Computed values

## ordered Sc<sub>0.5</sub>In<sub>0.5</sub>N in #8
PBEsol results
theoretical smallest direct gap: 0.885 eV

## As4 Ga4 N1 Sb1 in #160
r2SCAN results
remark: doubtful: the gap is so narrow that the bands may be crossed or inverted
theoretical smallest direct gap: 1.102 eV